DFT results

DFT-HSE06 run on wurtzite GaN (P63mc), Os on Ga's site, net spin 0 μB at charge +1 and 1 μB at charge 0 finished: ΔQ in the one-dimensional configuration coordinate diagram (+1/0) = 2.56 amu^½ Å, peak atomic displacement for the +1/0 charge-state pair = 0.18 angstrom
DFT-r2SCAN run on 4H-SiC (P63mc, hexagonal), Mo-for-Si substitution (Mo_Si), k configuration on the Si sublattice, M(q = +1) = 1 μ_B, M(q = 0) = 2 μ_B finished: ΔQ in the one-dimensional configuration coordinate diagram (+1/0) = 0.58 amu^½ Å, peak atomic displacement for the +1/0 charge-state pair = 0.05 angstrom